Simulation summary

Compound	System	Theory	Remark	ΔE_a,app (covered − clean), with gas-phase reference states [eV]
hydrogen loss from adsorbed (CH3)2NNH2 ((CH3)2NNH2* → CH3N(CH2)NH2* + H*) on the Rh(111) slab carrying 1.9 preadsorbed C5H4Me groups per nm²	1.57 nm² cell	r2SCAN+rVV10//rev-vdW-DF2	the same calculation in rev-vdW-DF2 missed its lab check on clean surfaces' barriers; the slab's lower magnetic state isn't used; the clean surface's cell may differ in width	0.54
the reaction Al(CH3)3* → Al(CH3)2* + CH3* on Mo(321) precovered with 3.6 N(CH3)2 per nm²	1.11 nm² cell	rev-vdW-DF2	this method missed its lab check on clean surfaces' barriers; the layer rearranges into a higher form than its reference, and a lower one may exist; the clean surface's value is doubtful	1.88
reaction CH3CH2OH* → CH3CH2O* + H* on Ru(0001) precovered with 1.3 DMPD per nm²	1.59 nm² cell, dmpd: 2,4-dimethylpentadienyl	r2SCAN+rVV10//rev-vdW-DF2	the same calculation in rev-vdW-DF2 missed its lab check on clean surfaces' barriers; the clean surface's cell may differ in width	0.02
reaction Ni(EtCp)2* → Ni(EtCp)* + (EtCp)* on Ni/Si-terminated NiSi(111) precovered with 3.9 I per nm²	1.54 nm² cell	rev-vdW-DF2	this method missed its lab check on clean surfaces' barriers; the barrier may be too high, as the path starts above the reactants' lowest state; the clean surface's value is doubtful	1.05